Calculated properties

When LaTiNi2Zn (space group I-4m2) is calculated with SevenNet-l3i5 (machine-learned potential), the formation energy is -0.39 eV/atom.
When MoNi3 (space group Pm-3n) is calculated with rev-vdW-DF2, the formation energy is -0.06 eV/atom.
We ran LDA on AgSn2Bi3 (space group Cc) (remark: doubtful: it includes the strain energy of another functional's geometry) and found that its formation energy is 0.19 eV/atom.
We ran WC on ordered AlP0.8Sb0.2 (space group R3m) (remark: doubtful: it includes the strain energy of another functional's geometry) and found that its formation energy is -0.46 eV/atom.